DFT results

otherwise clean Ge(001)-(2×1) surface, reaction SiH2CH3* → SiH(CH3)* + H* (decomposition of an adsorbed fragment; the group's H moves to a surface Ge atom that is bonded to its site, and its Si atom bonds to a surface Ge atom that is bonded to its site) at neighbouring atoms of two dimers in one row (Ge-SiH2CH3 and Ge-H), lateral cell area of 2.56 nm² by HSE06-D3(BJ)//r2SCAN+rVV10 (remark: not checked against measurements; the reference surface relaxed to a lower form) -> E_rxn to the product, at the best site located 0.04 eV
a free-standing (011) film of 8 cation layers cut from polar orthorhombic (Pca21) ZrO2, polar axis c, with 3 × (O replaced by 2 F) on each face per 38 Å² cell by one-shot HSE06 on r2SCAN+rVV10 orbitals and geometries (remark: not checked against measurements; the k-mesh can miss a band edge) -> electron affinity (EA) based on the bulk conduction band edge, on the face with positive polarisation charge 4.12 eV, electron affinity from the bulk CBM at the negative polar surface 4.48 eV
RhAl (Pm-3m), in tension along [100], other stresses relaxed by GGA-PBEsol (remark: past the first instability in r2SCAN) -> true axial stress σt under 27.5% tensile strain 27.4 GPa, true axial stress σt under 30% tensile strain 29.5 GPa, true axial stress σt under 32.5% tensile strain 31.7 GPa, true axial stress σt under 35% tensile strain 33.9 GPa, true axial stress σt under 37.5% tensile strain 36.0 GPa, true axial stress σt under 40% tensile strain 38.0 GPa
monoclinic HfO2 (P21/c), N on O's site next to a vacancy of O, on the O site with 4 Hf neighbours at a mean 2.20 Å and the O site with 4 Hf neighbours at a mean 2.20 Å, net spin 0 μB at charge -1 and 1 μB at charge -2, in a metastable form at charge -2 by r²SCAN (remark: the pair isn't bound at some charges; one charge would lose its carrier to a band; such values missed their lab check) -> relaxation energy in charge state -1, from the equilibrium geometry of charge state -2 0.69 eV, SHR in charge state -1, from the geometry of charge state -2 18, effective phonon energy at charge -1, -1/-2 configuration coordinate 28 meV, effective phonon energy at charge -2, -1/-2 configuration coordinate 25 meV
Ga_i in amorphous LaAlO3, charge state q = +3, arithmetic mean over cells by HSE06 on r2SCAN geometries (remark: not checked against measurements; a learned potential made the glass; a lower path may be missing; the glass settles at the lowest site, which raises the barrier) -> activation barrier for moving 10 Å from the ground-state site 3.48 eV
zinc-blende aluminum monophosphide (F-43m), vanadium atom occupying an Al lattice site by r²SCAN -> nearest-neighbour V–P distance, charge state +1 2.35 Å, off-centre displacement of the V atom at charge +1 0.06 Å, nearest-neighbour V–P distance, charge state 0 2.39 Å, off-centre displacement of the V atom at charge 0 0.05 Å, nearest-neighbour V–P distance, charge state -1 2.42 Å, off-centre displacement of the V atom at charge -1 0.08 Å
ScAl (Pm-3m), Ar diffusing interstitially, at the highest saddle for 3D diffusion, Ar coordinated by 4 Sc and 3 Al, host Sc/Al displaced off lattice sites by r²SCAN -> Bader charge on Ar -0.44 e, Ar Bader volume 16.8 Å3
a-InGaZnO4 obtained at a quenching rate of 270 K ps⁻¹, Ga atom (neighbours O at 1.79, 1.89 and 1.91 Å; nearest metal Zn at 2.69 Å; 1.82 Å from the defect) with the most spin in its sphere at an O vacancy holding one H (charge 0; as H on metal; the missing O was bonded to 1 In, 1 Ga and 2 Zn; nearest metals Ga at 1.8 Å, Zn at 1.9 Å, Zn at 2.2 Å, In at 2.4 Å and Zn at 3.4 Å) by r²SCAN (remark: not checked against measurements; a learned potential made the glass; it may ionize in a larger cell; this method's Ga and In couplings were 30 to 70% too small in two measured radicals; the isotropic part lacks core polarization; this form is never the stable one in HSE06) -> ⁶⁹Ga isotropic hyperfine coupling constant 1296 MHz, smallest-magnitude principal component of the ⁶⁹Ga HFC tensor 1249 MHz, principal value of A(⁶⁹Ga) with the second-largest magnitude 1253 MHz, principal value of A(⁶⁹Ga) with the largest magnitude 1388 MHz
surface-hydroxylated (0001) α-Al2O3 (areal density of bridging OH = 15.3 nm⁻²), C atom (in a molecule with no bond to the surface; bonded to 2 C and Si) of intact adsorbed SiPh(OMe)3, adsorbed at an areal density of 0.73/nm² by r2SCAN ΔSCF on r2SCAN+rVV10 geometries (remark: its lab check passed, but had no case like this) -> EB(C 1s) (adsorbate-free surface E_vac = 0, calibrated to one experimental line) 289.30 eV
zinc-blende boron nitride, Fe_B, total magnetization (μB): 5 for q = 0, 4 for q = -1 by r²SCAN -> mass-weighted atomic displacement between the relaxed 0 and -1 charge states 0.34 amu^½ Å, largest atomic displacement between the 0 and -1 charge states 0.03 Å
amorphous indium gallium zinc oxide with an atomic ratio of In:Ga:Zn = 1:3:6, O atom (neighbours Zn at 1.88 Å (which has 3 O), Ga at 1.94 Å (4 O), Zn at 2.04 Å (4 O), Zn at 2.22 Å (4 O); 2.75 Å from the defect) at an O vacancy (charge +2; the missing O was bonded to 4 Zn; nearest metals Zn at 2.1 Å, Zn at 2.6 Å, Zn at 2.8 Å, Zn at 2.9 Å and Ga at 3.5 Å) by r2SCAN ΔSCF (remark: not checked against measurements; a learned potential made the glass; without the cell's charged background, about 0.2 eV higher per unit of positive charge) -> ΔBE(O 1s) relative to the O mean in the defect-free film 0.91 eV
rutile SnO2 (P42/mnm), Ru on Sn's site, charge 0, spin 1, about D2h symmetry, nucleus: O with 3 Sn at 2.05 to 2.06 Å, 3.81 Å from the atom with the most spin, mean of 4 alike by HSE -> a_iso(¹⁷O) -0.85 MHz, anisotropic ¹⁷O hyperfine coupling constant b (A∥ = a + 2b) -0.34 MHz, ¹⁷O nuclear quadrupole coupling e²Qq/h 6.55 MHz, EFG asymmetry parameter η 0.07, Voronoi spin population of the atom 0.002 electrons, p-projected spin magnetization within the atom's PAW sphere 0.001 electrons
gas-phase dissociative electron attachment e⁻ + NiH(dmamp) → Ni(dmamp) + H⁻, dmamp: 1-dimethylamino-2-methyl-2-propoxo by B2GP-PLYP-D3(BJ)//ωB97X-D3(BJ) (remark: not checked against measurements; spin-contaminated; an electronic state is unsure) -> thermochemical threshold at 0 K 2.87 eV
(101) surface of low cristobalite (SiO2) carrying 2.4 Me3SiO and 2.4 OH groups per nm², band of the antisymmetric deformation of CH3 bonded to Si (6 modes per cell) at the reacting site before the step O-H* + HfCl4 → O-HfCl3* + HCl, A_cell = 1.6 nm² by r2SCAN+rVV10 (remark: such values missed their lab check in r2SCAN+rVV10; one of several forms of this termination) -> intensity-weighted mean harmonic frequency 1446 cm-1, harmonic frequency of the deuterated isotopologue (D replacing H) 1044 cm-1
cubic lanthanum sesquioxide, Ta_La, 24d site, 6-fold O coordination, mean distance 2.45 Å by HSE (remark: this charge state isn't settled) -> nearest-neighbour Ta–O distance, charge state +2 1.98 Å, off-centre displacement of the Ta atom at charge +2 0.05 Å, nearest-neighbour Ta–O distance, charge state 0 1.92 Å, off-centre displacement of the Ta atom at charge 0 0.80 Å
[Zr(C2H3O2)2(H2O)4]2+ in water, dodecahedral, singlet, ligand bound by 4 carboxyl O; ligand, in any protonation state: acetate by B3LYP-D4/C-PCM with no outer waters -> minimum Zr–O_carboxyl bond distance 2.212 Å, longest bonded Zr–O(carboxy) distance 2.229 Å, shortest Zr–Ow bond distance 2.193 Å, longest Zr–OH2 bond length 2.258 Å
amorphous indium gallium zinc oxide with an atomic ratio of In:Ga:Zn = 1:4:1, In atom (with a share of the trapped electrons; neighbours O at 2.14, 2.21 and 2.22 Å; nearest metal In at 2.86 Å; 5.94 Å from the defect) at interstitial H (charge -1; as a hydroxyl; nearest metals Ga at 2.4 Å, Ga at 2.5 Å, Ga at 2.6 Å, Ga at 3.0 Å and In at 3.1 Å) by r²SCAN (remark: a learned potential made the glass; metals trap two of the electrons, and in HSE06 such forms are almost never as stable as charge +1) -> increase in s-electron count within the atomic sphere relative to the same atom without the defect 0.21
bare (111)-oriented silver surface, ordered monolayer of the alcohol C10H5F17O (R-OH → RO* + ½ H2, R = 1H,1H,2H,2H-perfluorodecyl) by optB88-vdW on rev-vdW-DF2 geometries (remark: this kind of calculation missed its lab check) -> grafting density giving the lowest per-molecule energy (of 2.32, 2.78 and 3.47) 2.78 molecules/nm²
amorphous indium gallium zinc oxide with an atomic ratio of In:Ga:Zn = 3:2:1, O atom (bonded to 2 In, 1 Ga and 1 Zn; 2.53 Å from the defect) at an O vacancy (charge +2; the missing O was bonded to 1 In, 1 Ga and 1 Zn; nearest metals Ga at 2.2 Å, In at 2.5 Å, Zn at 2.6 Å, In at 3.1 Å and Ga at 3.5 Å) by r²SCAN (remark: such values missed their lab check; a learned potential made the glass) -> C_Q(¹⁷O) -2.19 MHz, EFG asymmetry parameter η 0.69
amorphous ZrF4, reaction ZrI* + F* + SiI4(g) → ZrI2* + SiFI3(g) at a top Zr atom (originally bonded to 6 F), 1.39 nm² cell by HSE06-D3(BJ)//r2SCAN+rVV10 (remark: not checked against measurements; one site of one small amorphous model) -> reaction energy of the ligand uptake step 0.04 eV
aqueous Si-Si bond oxidation reaction Si(SiH3)2F-SiH3 + H2SO5 (cluster model of silicon), microsolvated with 3 more H2O, 1 mol/L etchant, pre-formed etchant complex, alternative route, oxidation in a single step by ωB97M-V/C-PCM//B3LYP-D4 (remark: this method missed its lab check) -> Gibbs free energy barrier at 25 °C (largest rise from the reactants or any preceding minimum) 129.9 kJ mol⁻¹
4H-carborundum, (As_Si + Be_Si) complex, 4H polytype, charge -1, on the Si site with 4 C at 1.89 to 1.90 Å, atom: As with 4 C at 1.88 to 1.95 Å, part of the defect by PBEsol ΔSCF on r2SCAN geometries (remark: such values missed their lab check) -> As 3d binding energy minus that of arsenic substituting for silicon in charge state +1 -0.93 eV
bare Mo(110), surface Mo atom (bonded to 10 Mo, and to C and Al of the adsorbate; 0.2 Å above the adsorbate-free surface's top heavy atom) beside the adsorbed product of the step AlHMe2 → AlMe2* + H*, coverage 0.89 per nm² by r2SCAN+rVV10 (remark: the product may have lower forms) -> shortest Mo–Mo bond 2.75 Å, maximum Mo–Mo bond length 3.21 Å, distance from surface Mo to the bonded C atom of the adsorbate 2.40 Å, distance from surface Mo to the bonded Al atom of the adsorbate 2.72 Å
amorphous indium zinc oxide with an atomic In:Zn ratio of 2:1, Zn atom (bonded to 4 O; 2.47 Å from the defect) (the higher in coupling of 2 such) at interstitial H (charge -1; as a hydroxyl; nearest metals Zn at 2.4 Å, Zn at 2.5 Å, Zn at 2.5 Å, Zn at 2.6 Å and In at 3.0 Å) by HSE06 on r2SCAN geometries (remark: such values missed their lab check; a learned potential made the glass; it may ionize in a larger cell; metals trap two of the electrons, and in HSE06 such forms are almost never as stable as charge +1) -> ⁶⁷Zn quadrupole coupling C_Q (eQV_zz/h) 15.0 MHz
H adatom on Cl-precovered, Si-terminated CoSi2(111) (9.0 Cl/nm²), lateral cell area: 1.12 nm² by rev-vdW-DF2 (remark: the surface itself rearranges; may include a further rebuilding of the surface) -> Bader charge on the adsorbate (net) -0.36 e, adsorbate-induced work function change -0.07 eV, highest adsorbate normal-mode frequency (harmonic approximation) 1825 cm-1
amorphous indium gallium zinc oxide with an atomic ratio of In:Ga:Zn = 5:1:3, O atom (bonded to 2 In and 2 Zn; 2.73 Å from the defect) at an O vacancy (charge +2; the missing O was bonded to 2 In and 2 Zn; nearest metals In at 2.3 Å, In at 2.5 Å, Zn at 2.5 Å, Zn at 2.7 Å and Zn at 2.8 Å) by LAK on r2SCAN geometries (remark: such values missed their lab check; a learned potential made the glass; includes a lasting rearrangement of the glass) -> C_Q(¹⁷O) -3.36 MHz
amorphous gallium zinc oxide with an atomic Ga:Zn ratio of 1:2, O atom (bonded to 1 Ga and 3 Zn; 2.76 Å from the defect) at an O vacancy (charge 0; the missing O was bonded to 2 Ga and 2 Zn; nearest metals Ga at 1.5 Å, Zn at 1.5 Å, Ga at 1.9 Å, Zn at 2.9 Å and Ga at 3.5 Å) by r²SCAN (remark: not checked against measurements; a learned potential made the glass; with the core hole its sign may differ) -> initial-state O 1s binding energy relative to the average for oxygen in the defect-free film 1.00 eV, O 1s binding energy shift in the initial-state approximation, relative to the same atom without the defect 0.00 eV
molybdenum monocarbide (P-6m2), Mn diffusing by the vacancy mechanism, C sublattice, paired with V_C, rich limits at the elemental references or the onset of spontaneous vacancy formation, other compounds not considered by RPBE on r2SCAN geometries (remark: the same calculation in r2SCAN missed its lab check; diffusion in real samples may be far faster) -> Mo-rich activation energy for diffusion via equilibrium vacancies 3.57 eV, C-rich activation energy for diffusion via equilibrium vacancies 3.94 eV
Ag in place of one Si atom 5.1 Å below the Si-terminated C49-TiSi2(021) surface, axes a < c < b by BEEF-vdW on rescaled rev-vdW-DF2 geometries (remark: the same calculation in rev-vdW-DF2 missed its lab check on pure metals; the real surface would probably be partly covered by its own adatoms) -> substitution energy E_sub (Ag on the Si site, elemental solid reference states) 1.53 eV
silicon (amorphous, hydrogenated, 10 at.% H, cell formula H12Si108), reaction Si-H + HBr → Si-Br + H2 of one molecule with one Si-H bond, one selected 1.49 Å bond with a low TS, the attacked Si bonded to H at 1.49 Å and to Si at 2.37, 2.42 and 2.48 Å, the leaving H bonded to 1 Si by r2SCAN+rVV10 (remark: barely checked against measurements; a learned potential made the glass; other bonds change too; some cells of the glass have a lower form; probably about 0.2 eV too low, to judge by coupled cluster on molecules; the highest of 3 saddles; a higher saddle may lie on the way; the gap nearly closes, so one determinant may be unreliable) -> energy of the activated complex relative to the free gas and the bare glass 0.31 eV
initially clean Al(111) with 10.9 F atoms added per nm², recoil ejection of AlF from the surface, single trajectory, E_recoil = 4.375 eV, whole-group kick of AlF (shared ligands counted) outward along the surface normal, 6 Al-Al + 1 F-Al anchoring bonds, Al depth 4.28 Å below the highest atom, 0.83 nm² cell at 0 K by r2SCAN molecular dynamics -> AlF restoring force (t = 220.71 fs) 0.13 eV/Å, AlF restoring force (t = 282.82 fs) 0.06 eV/Å, AlF restoring force (t = 351.47 fs) 0.02 eV/Å, AlF restoring force (t = 429.93 fs) -0.01 eV/Å
an O vacancy in amorphous Ga-Zn oxide (Ga:Zn = 5:1), 174-atom sample no. 4 by HISS + transition-state theory with r2SCAN prefactors (remark: a learned potential made the glass; not checked against measurements; corrected for the glass's own relaxation) -> Arrhenius Ea of defect diffusivity D, charge +2, 100–400 °C 1.95 eV, log10 of the frequency factor D0 for diffusion in cm²/s, charge +2, 100–400 °C -0.8